DFT results

hafnium copper carbide Hf3CuC (Cmcm); DFT (r2SCAN); atomic volume 16.4 Å^3/atom
Al2AsBi (I-42d), (110) surface, thickness t = 10.6 Å; HSE12+SOC; computed lowest direct bandgap 1.429 eV
SnI2O6F2 (P21), neutral F vacancy (site 2 of 2), 44-atom cell; r2SCAN+D3(BJ); total spin magnetic moment of the cell 1 μB; highest spin magnetic moment among all atomic sites 0.134 μB
cesium thallium chloride Cs2TlCl5 (I4mm), (100) surface, thickness t = 15.4 Å; DFT (r2SCAN); conduction band minimum below the vacuum level 4.83 eV
CaMnFeSi2 (I-4m2); v2-sregTM; magnetization M 0.72 μB per atom
thallium selenide Tl2Se3 (C2/c), (010) surface, thickness t = 12.6 Å; DFT (PBEsol); surface energy γ 0.22 J m⁻²
GaAl5P5As (Pm); DFT (PBEsol); computed widest gap in the density of states around EF 1.288 eV; computed HOMO-LUMO gap 1.288 eV
neptunium gold silicide NpAu2Si2 (I4/mmm); HISS; electronic density of states near the Fermi level (within about 0.4 eV) 0.481 states/eV per atom; degree of spin polarisation around EF 64.80 %; highest spin magnetic moment among all atomic sites 3.593 μB
Sc3SiC (Pm-3m), Al substituting for Si, 1 in 7; PET-OMat-S (machine-learned potential); substitutional energy 0.30 eV
Ba4SeTe3 (Cmmm); hybrid DFT (HSE06); computed widest gap in the density of states around EF 2.366 eV; computed HOMO-LUMO gap 2.366 eV
Cd2Hg2S3Se (Pm), P substituting for Se, 1 in 4; PET-OMat-S (machine-learned potential); substitutional energy 1.26 eV
intermetallic RhCo2Ni (P4mm); DFT (r2SCAN); electronic density of states near the Fermi level (within about 0.2 eV) 0.883 states/eV per atom; average Fermi velocity 3.854 10⁵ m/s; degree of spin polarisation around EF -62.36 %; highest spin magnetic moment among all atomic sites 2.013 μB
intermetallic ScTiPd2 (P4/mmm), neutral Sc-site vacancy (V(Sc)), 32-atom supercell, elemental reference states; hybrid DFT (HSE06) (remark: doubtful: it includes the strain energy of another functional's geometry); formation energy E_f 1.46 eV
calcium titanium oxide CaTi2O4 (Cmcm), Ba dopant on a Ca site (Ba(Ca)), on 1 of 6 sublattice sites; DFT (r2SCAN); a-axis lattice constant 3.115 Å; b-axis lattice constant 9.737 Å; lattice parameter c 10.11 Å; mean dopant–neighbour distance over the 6 closest atoms 2.532 Å; volume change per atom 2.511 %
sodium titanium fluoride Na2TiF6 (P-31m), neutral Na-site vacancy (V(Na)), 27-atom host supercell; rMS-RPBEl; total spin magnetic moment of the cell 1 μB; highest spin magnetic moment among all atomic sites 0.157 μB
Hg3STe2 (Cm); hybrid DFT (HSE06); computed HOMO-LUMO gap 0.083 eV
In2AsPS6 (Imm2); DFT (r2SCAN); alloy formation enthalpy from the Immm parent compounds InPS3 and InAsS3 1.442 meV atom⁻¹
cobalt nickel germanide Co3Ni5Ge8 (Pm); r2SCAN+SOC; electronic density of states near the Fermi level (within about 0.4 eV) 0.357 states/eV per atom
intermetallic CaYPt2 (P4/mmm), neutral Y-on-Pt antisite defect (Y(Pt)), 32-atom supercell, elemental reference states; PET-OMAD-S (machine-learned potential); formation energy E_f 2.57 eV
zirconium titanium tantalum germanide ZrTi2TaGe2 (P4mm), Mn dopant on a Ti site (Mn(Ti)), on 1 of 8 sublattice sites; DFT (PBEsol); electronic density of states near the Fermi level (within about 0.4 eV) 0.611 states/eV per atom; degree of spin polarisation around EF -0.04 %; total spin magnetic moment of the cell 0.473 μB; highest spin magnetic moment among all atomic sites 0.281 μB
CaScGa (P4/nmm); DFT (PBEsol) (remark: doubtful: the average over energy may be far from the value at the Fermi level itself, and can even change the other way); electronic density of states near the Fermi level (within about 0.4 eV) 0.751 states/eV per atom
scheelite-type SrZnF4, (001) surface, thickness t = 8.7 Å; DFT (r2SCAN); surface energy γ 0.55 J m⁻²
ZrTe3 (P21/m), sheet, 3 layers; HISS; computed bandgap energy 0.00 eV; vs experimental value: bulk ZrTe3 (monoclinic, P21/m): band gap 0 eV (a metal, no gap)
intermetallic BaIn2Ga2 (I4/mmm), (100) surface, thickness t = 7.1 Å; DFT (PBEsol); surface energy γ 0.71 J m⁻²